The band of the bend of OH bonded to Si (mixed with the Si-O stretch of OH bonded to Si; motion of the slab's own bonds; the 3rd highest in wavenumber of 3 such; 2 modes per cell) at the reacting site before the step Hf-O-H* + TiCl4 → Hf-O-TiCl3* + HCl (earlier: HfCl4 binds at O-H and loses Cl as HCl, then H2O replaces the grafted group's Cl with OH, releasing HCl (three times)) on α-cristobalite SiO₂(101) with a single-silanol density of 4.9 nm⁻² (1.6 nm² surface cell) was studied in rev-vdW-DF2 (remark: not checked against measurements), where its IR intensity per cell from the dynamic dipole normal to the surface equals 30 km/mol.
The band of the wag of AsH2 bonded to Ge (one mode per cell) at the reacting site after the step AsH3(g) → AsH2* + H* (at the two atoms of one dimer (bare Ge and bare Ge)) on clean Si(001)-2×1, with its top two layers of Ge (2.4 nm² cell) was studied in DFT-PBEsol (remark: not checked against measurements; the product may have lower forms; rough, from few k-points), where its IR intensity per cell summed over both in-plane directions equals 120 km/mol.
The band of the rock of CH3 bonded to Ga (the 3rd highest in wavenumber of 3 such; one mode per cell) at the reacting site after the step GaMe3 → GaMe2* + Me* on pristine Ir(111) slab (1.0 nm² surface cell) was studied in r2SCAN+rVV10 (remark: not checked against measurements; the product may have lower forms), where its IR intensity per cell from the dynamic dipole normal to the surface equals 0.0 km/mol.
Within rev-vdW-DF2, the band of the Mo-O stretch of O bonded to Mo (one mode per cell) at the reacting site after the step MoOCl4 → MoOCl3* + Cl* on pristine Mo(110) slab (1.1 nm² surface cell) (remark: not checked against measurements; the product may have lower forms) is found to have an IR intensity per cell from the dynamic dipole normal to the surface of 56 km/mol.
The band of the rock of NH2 bonded to Si (the lower in wavenumber of 2 such; one mode per cell) at the reacting site after the step Ru(chd)(CO)3 → Ru(chd)(CO)2* + CO (chd = 1,3-cyclohexadiene) on β-Si3N4(0001) with 6.0 NH2 and 6.0 NH per nm² (1.5 nm² cell) was studied in rev-vdW-DF2 (remark: not checked against measurements; the product may have lower forms), where its IR intensity per cell from the dynamic dipole normal to the surface equals 1.1 km/mol.
The band of the antisymmetric deformation of CH3 bonded to C (8 modes per cell) at the reacting site after the step SiH3(NiPr2) → SiH3* + NiPr2* on pristine Ru(0001) slab (1.0 nm² surface cell) was studied in rev-vdW-DF2 (remark: not checked against measurements; the product may have lower forms), where its IR intensity per cell from the dynamic dipole normal to the surface equals 11 km/mol.
The band of the antisymmetric Hf-F stretch of F bonded to two Hf (one mode per cell) on HfO₂ (amorphous, F coverage 6.7 nm⁻²) (1.2 nm² surface cell) was studied in r2SCAN+rVV10 (remark: not checked against measurements; one small patch, and a learned potential made the glass), where its IR intensity per cell from the dynamic dipole normal to the surface equals 2.6 km/mol.
The band of the umbrella of CH3 bonded to Al (2 modes per cell) at the reacting site before the step O-H* + O-AlMe2* → (O)2AlMe* + CH4 (earlier: AlMe3 monomer binds at O-H and loses Me as CH4) on amorphous InGaZnO4 with 6.9 OH per nm² (1.2 nm² cell) was studied in rev-vdW-DF2 (remark: not checked against measurements; one small patch, and a learned potential made the glass), where its IR intensity per cell from the dynamic dipole normal to the surface equals 6.3 km/mol.